Computed values

cubic VPd3 (Pm-3m) | GGA-PBEsol | total magnetic moment per atom 0.3 μB per atom
monoclinic Cd2MnTe3 (Cm) | GGA-PBEsol | total magnetic moment per atom 0.0 μB per atom